formula; system; functional; remark; result
clean molybdenum (110) surface; "dicarbonyl(methylcyclopentadienyl)(nitrosyl)molybdenum adsorbed on a full inhibitor layer of (dimethylamino)trimethylsilane (bound by SiMe3(NMe2) → SiC5H14N* + ½ H2; 2.0 per nm²), 1.54 nm² cell"; r2SCAN+rVV10; it binds more strongly between the inhibitors; "nearest-neighbour distance from the molecule's C to inhibitor H 2.65 Å; vertical distance of the precursor's Mo above the undisturbed layer's highest heavy atom 2.0 Å; net Bader charge on the adsorbed molecule -0.15 e"
amorphous SiO2 with 4.1 OH per 100 Å² of surface; "Mo(C6H6)2 adsorbed on a full inhibitor layer of bis(dimethylamino)dimethylsilane (bound by SiMe2(NMe2)2 + H* → SiC4H12N* + C2H7N; 2.1 per nm²), 1.45 nm² cell"; r2SCAN+rVV10; "one patch of a glass that a learned potential made; the slab has a lower form"; "nearest-neighbour distance from the molecule's C to inhibitor H 2.52 Å; vertical distance of the precursor's Mo above the undisturbed layer's highest heavy atom 1.1 Å; net Bader charge on the adsorbed molecule 0.01 e"
clean TiN(100) surface; "tricarbonyl(trimethylenemethane)ruthenium adsorbed on a full inhibitor layer of ethanol (bound by EtOH → C2H5O* + ½ H2; 6.7 per nm²), less one molecule per cell,, 1.78 nm² cell"; r2SCAN+rVV10; -; "nearest-neighbour distance from the molecule's C to inhibitor H 2.79 Å; vertical distance of the precursor's Ru above the undisturbed layer's highest heavy atom 2.4 Å; net Bader charge on the adsorbed molecule -0.01 e"
amorphous HfO2 with 6.7 OH per nm²; "(cyclopentadienyl)tris(dimethylamido)hafnium adsorbed on a full inhibitor layer of hexafluoroacetylacetone (enol) (bound by Hhfac + OH* → C5HO2F6* + H2O; 2.5 per nm²), 1.19 nm² cell"; r2SCAN+rVV10; one patch of a glass that a learned potential made; "nearest-neighbour distance from the molecule's C to inhibitor H 2.51 Å; vertical distance of the precursor's Hf above the undisturbed layer's highest heavy atom 2.1 Å; net Bader charge on the adsorbed molecule 0.07 e"
clean tungsten (110) surface; "bis(ethylcyclopentadienyl)ruthenium adsorbed on a full inhibitor layer of ethanol (bound by EtOH → C2H5O* + ½ H2; 6.7 per nm²), 1.48 nm² cell"; r2SCAN+rVV10; -; "nearest-neighbour distance from the molecule's C to inhibitor H 2.58 Å; vertical distance of the precursor's Ru above the undisturbed layer's highest heavy atom 3.8 Å; net Bader charge on the adsorbed molecule 0.00 e"
clean copper (111) surface; "bis(ethylcyclopentadienyl)ruthenium adsorbed on a full inhibitor layer of methanesulfonic acid (bound by MeSO3H → CH3SO3* + ½ H2; 5.4 per nm²), less one molecule per cell,, 1.48 nm² cell"; r2SCAN+rVV10; the reference layer relaxed to a lower form; "nearest-neighbour distance from the molecule's C to inhibitor H 2.42 Å; vertical distance of the precursor's Ru above the undisturbed layer's highest heavy atom 2.7 Å; net Bader charge on the adsorbed molecule 0.04 e"
clean ruthenium (0001) surface; "tricarbonyl(trimethylenemethane)ruthenium adsorbed on a full inhibitor layer of 1-hexyne (bound by BuCCH → C6H9* + ½ H2; 6.3 per nm²), less one molecule per cell,, 1.57 nm² cell"; r2SCAN+rVV10; -; "nearest-neighbour distance from the molecule's C to inhibitor H 2.73 Å; vertical distance of the precursor's Ru above the undisturbed layer's highest heavy atom 3.1 Å; net Bader charge on the adsorbed molecule 0.00 e"
clean cobalt (0001) surface; "tricarbonyl(trimethylenemethane)ruthenium adsorbed on a full inhibitor layer of (dimethylamino)trimethylsilane (bound by SiMe3(NMe2) → SiC5H14N* + ½ H2; 2.0 per nm²), 1.47 nm² cell"; r2SCAN+rVV10; it binds more strongly between the inhibitors; "nearest-neighbour distance from the molecule's C to inhibitor H 2.57 Å; vertical distance of the precursor's Ru above the undisturbed layer's highest heavy atom 0.4 Å; net Bader charge on the adsorbed molecule -0.04 e"
model native oxide of Cu: Cu2O(100), bridging OH coverage 5.6 per nm²; "bis(ethylcyclopentadienyl)ruthenium adsorbed on a full inhibitor layer of acetylacetone (enol) (bound by Hacac + OH* → C5H7O2* + H2O; 2.8 per nm²), 1.43 nm² cell"; r2SCAN+rVV10; -; "nearest-neighbour distance from the molecule's C to inhibitor H 2.48 Å; vertical distance of the precursor's Ru above the undisturbed layer's highest heavy atom 2.7 Å; net Bader charge on the adsorbed molecule 0.01 e"
amorphous Si3N4 surface with 4.3 NH2 nm⁻² and 4.3 NH nm⁻²; "tricarbonyl(trimethylenemethane)ruthenium adsorbed on a full inhibitor layer of benzoic acid (bound by PhCOOH + NH2* → C7H5O2* + NH3; 4.3 per nm²), 1.16 nm² cell"; r2SCAN+rVV10; "one patch of a glass that a learned potential made; the slab has a lower form"; "nearest-neighbour distance from the molecule's C to inhibitor H 2.68 Å; vertical distance of the precursor's Ru above the undisturbed layer's highest heavy atom 2.3 Å; net Bader charge on the adsorbed molecule -0.01 e"
bare (001) face of TiSi2 in the C54 structure (Strukturbericht notation); "tetrakis(dimethylamido)hafnium adsorbed on a full inhibitor layer of pyridine (bound by pyridine → C5H4N* + H*; 3.8 per nm²), 1.57 nm² cell"; r2SCAN+rVV10; the slab has a lower form; "nearest-neighbour distance from the molecule's C to inhibitor H 2.48 Å; vertical distance of the precursor's Hf above the undisturbed layer's highest heavy atom 2.4 Å; net Bader charge on the adsorbed molecule 0.00 e"
amorphous Ta2O5 with 4.7 OH per 100 Å² of surface; "tricarbonyl(trimethylenemethane)ruthenium adsorbed on a full inhibitor layer of bis(dimethylamino)dimethylsilane (bound by SiMe2(NMe2)2 + H* → SiC4H12N* + C2H7N; 3.1 per nm²), less one molecule per cell,, 1.27 nm² cell"; r2SCAN+rVV10; "one patch of a glass that a learned potential made; the slab has a lower form"; "nearest-neighbour distance from the molecule's C to inhibitor H 2.59 Å; vertical distance of the precursor's Ru above the undisturbed layer's highest heavy atom -0.5 Å; net Bader charge on the adsorbed molecule -0.02 e"